Simulation summary

Compound  Symmetry  Case  Method  Remark  Result
monoclinic HfO2  P21/c  vacancy–F complex (Vac_O–F_O), first O site 4-coordinate by Hf, mean 2.20 Å, second O site 3-coordinate by Hf, mean 2.08 Å, spin-only moments 1 μB (charge +2) and 0 μB (charge +1), charge +2 in a higher-lying local minimum  HISS  the pair isn't bound at some charges; the host also self-traps holes; such barriers missed their lab check, and real ones can be far lower  classical thermal barrier for hole capture from the 1D configuration-coordinate model, starting charge state +1 2.30 eV; activation barrier for capture of a hole at charge +1, Marcus model 2.09 eV
hexagonal La2O3  P-3m1  Mn on La's site, net spin 3 μB at charge +1 and 4 μB at charge 0, in a metastable form at charge 0  HISS  one charge is never the lowest (negative U); from an extrapolated curve; such barriers missed their lab check, and real ones can be far lower  classical barrier for electron capture at charge state +1 (configuration-coordinate diagram) 0.78 eV
beta-Si3N4  -  silicon–nitrogen divacancy (Vac_Si–Vac_N), at the N site with 3 Si neighbors (average distance 1.73 Å), spin moment 1 μB in the -2 charge state and 0 μB in the -3 charge state  DD-r²SCAN  one charge is never the lowest (negative U); such barriers missed their lab check, and real ones can be far lower  classical barrier for electron capture at charge state -2 (configuration-coordinate diagram) 2.27 eV; Marcus barrier for conduction-band electron capture by the -2 charge state 2.47 eV; activation barrier for capture of a hole at charge -3, Marcus model 1.21 eV
wurtzite GaN  P63mc  Sb on Ga's site, net spin 0 μB at charge +2 and 1 μB at charge +1  HISS  such barriers missed their lab check, and real ones can be far lower  classical thermal barrier for hole capture from the 1D configuration-coordinate model, starting charge state +1 1.15 eV